Simulation summary

crystal & case & functional & remark & result \\
\hline
amorphous HfO$_{2}$ film surface with an areal OH density of 6.7/nm² & H2 adsorbed on a full inhibitor layer of 3-hexyne (bound by hexyne + H* → C6H11*; 2.5 per nm²), lateral cell area 1.19 nm², under 10 Pa of gas & transition-state theory on HSE06-D3(BJ)//r2SCAN+rVV10 & r2SCAN+rVV10 missed its lab check on layers' densities and losses; one patch of a glass that a learned potential made & log10(equilibrium coverage) of the molecularly adsorbed species at 250 °C, as a fraction of sites and with reactions neglected -8.6 \\
wurtzite CoO(0001) with 5.7 bridging OH per nm² (a model of cobalt's native oxide) & MoO2Cl2 adsorbed on a full inhibitor layer of acetic acid (bound by AcOH + OH* → C2H3O2* + H2O; 5.7 per nm²), less one molecule per cell,, 1.40 nm² cell, gas at 10 Pa & transition-state theory on r2SCAN+rVV10 & not checked against measurements; with estimated vibrations & log10(equilibrium coverage) of the molecularly adsorbed species at 400 °C, as a fraction of sites and with reactions neglected -0.1 \\
methylated amorphous SiO2 (a model of SiOCH), with 2.8 Si-CH3 and 1.4 OH per nm² & trichloro(cyclopentadienyl)hafnium adsorbed, 1.45 nm² cell, gas at 10 Pa & transition-state theory on HSE06-D3(BJ)//r2SCAN+rVV10 & not checked against measurements; one patch of a glass that a learned potential made; the slab may have a lower form & log10(equilibrium coverage) of the molecularly adsorbed species at 250 °C, as a fraction of sites and with reactions neglected -6.9 \\
clean (110) surface of molybdenum & MoCl5 adsorbed on a full inhibitor layer of ethanol (bound by EtOH → C2H5O* + ½ H2; 5.9 per nm²), less one molecule per cell,, lateral cell area 1.54 nm², under 10 Pa of gas & transition-state theory on r2SCAN+rVV10 & not checked against measurements; the inhibitors move aside, over an unknown barrier; the reference layer relaxed to a lower form; with estimated vibrations & log10(equilibrium coverage) of the molecularly adsorbed species at 400 °C, as a fraction of sites and with reactions neglected 0.0 \\
amorphous Al2O3 with 7.2 OH per nm² & trimethylgallium adsorbed, 1.11 nm² cell, gas at 10 Pa & transition-state theory on ωB97M-V//r2SCAN+rVV10 & not checked against measurements; includes a surface proton's move; one patch of a glass that a learned potential made; the slab has a lower form & log10(equilibrium coverage) of the molecularly adsorbed species at 250 °C, as a fraction of sites and with reactions neglected -2.4 \\
bare Ru(0001) & p-toluidine adsorbed, 1.01 nm² cell, gas at 10 Pa & transition-state theory on optB88-vdW//r2SCAN+rVV10 & not checked against measurements & log10(equilibrium coverage) of the molecularly adsorbed species at 250 °C, as a fraction of sites and with reactions neglected 0.0 \\
bare Cu(111) & aniline adsorbed, 0.88 nm² cell, gas at 10 Pa & transition-state theory on rev-vdW-DF2//r2SCAN+rVV10 & this method missed its lab check on desorption & log10(equilibrium coverage) of the molecularly adsorbed species at 250 °C, as a fraction of sites and with reactions neglected -5.5 \\
amorphous Ta$_{2}$O$_{5}$ film surface with an areal OH density of 4.7/nm² & HfCl4 adsorbed on a full inhibitor layer of aniline (bound by aniline + OH* → C6H6N* + H2O; 3.9 per nm²), lateral cell area 1.27 nm², under 10 Pa of gas & transition-state theory on HSE06-D3(BJ)//r2SCAN+rVV10 & not checked against measurements; one patch of a glass that a learned potential made; the slab has a lower form; with estimated vibrations & log10(equilibrium coverage) of the molecularly adsorbed species at 250 °C, as a fraction of sites and with reactions neglected -6.3 \\
bare W(110) & bis(acetylacetonato)dioxomolybdenum adsorbed, 1.48 nm² cell, gas at 10 Pa & transition-state theory on rev-vdW-DF2//r2SCAN+rVV10 & this method missed its lab check on desorption; the adsorbed molecule has a nearly broken bond & log10(equilibrium coverage) of the molecularly adsorbed species at 250 °C, as a fraction of sites and with reactions neglected 0.0 \\
amorphous MoO$_{3}$ with an OH density of 4.1 nm⁻², as a model of native Mo oxide & HfCl4 adsorbed, lateral cell area 1.46 nm², under 10 Pa of gas & transition-state theory on HSE06-D3(BJ)//r2SCAN+rVV10 & not checked against measurements; one patch of a glass that a learned potential made & log10(equilibrium coverage) of the molecularly adsorbed species at 250 °C, as a fraction of sites and with reactions neglected -3.8 \\
amorphous Si3N4 with 4.3 NH2 and 4.3 NH per nm² & Mo(CO)6 adsorbed on a full inhibitor layer of butylamine (bound by BuNH2 → C4H11N*; 1.7 per nm²), 1.16 nm² cell, gas at 10 Pa & transition-state theory on ωB97M-V//r2SCAN+rVV10 & not checked against measurements; one patch of a glass that a learned potential made; the slab has a lower form; with estimated vibrations & log10(equilibrium coverage) of the molecularly adsorbed species at 250 °C, as a fraction of sites and with reactions neglected -7.0 \\
bare TiN(100) slab & WCl5 adsorbed, lateral cell area 1.16 nm², under 10 Pa of gas & transition-state theory on rev-vdW-DF2//r2SCAN+rVV10 & not checked against measurements & log10(equilibrium coverage) of the molecularly adsorbed species at 250 °C, as a fraction of sites and with reactions neglected 0.0 \\